Calculated properties

| Compound | Space group | Theory | ΔH$_{f}$ [eV atom⁻¹] |
|---|---|---|---|
| EuGa$_{2}$ | Immm | r2SCAN | -0.61 |
| NaCu$_{3}$S$_{2}$ | P-42m | HSE06 | -0.53 |
| Li$_{3}$Ni$_{2}$RuO$_{6}$ | C2/m | r²SCAN+U | -1.65 |
| AuVO$_{4}$ | C2/c | PBE | -1.39 |
| FeClF | P4$_{2}$/mmc | r²SCAN+U | -1.89 |
| ordered Ba$_{0.5}$Ca$_{0.5}$TiO$_{3}$ | R3 | r2SCAN | -3.38 |
| HgSnF$_{8}$ | Cmmm | r²SCAN+rVV10 | -1.85 |
| CrNbF$_{6}$ | P-1 | r²SCAN+rVV10 | -3.07 |
| NiAs-type chromium(II) selenide | P6$_{3}$/mmc | r2SCAN | -0.69 |
| sodium manganese dioxide (NaMnO$_{2}$) | Pmmn | r2SCAN | -2.08 |
| PaUIr$_{2}$ | F-43m | r2SCAN | -0.65 |
| RbLaGeS$_{4}$ | P2$_{1}$ | r²SCAN+rVV10 | -1.54 |
| AgSeS$_{3}$ | C2 | PBE | 0.04 |
| ScFe$_{2}$H$_{4}$ | I4$_{1}$/a | r2SCAN | -0.24 |
| CsCuThSe$_{3}$ | P2$_{1}$/m | r2SCAN | -1.53 |
| Li$_{5}$Mn$_{2}$NbO$_{8}$ | I4/m | r2SCAN | -2.32 |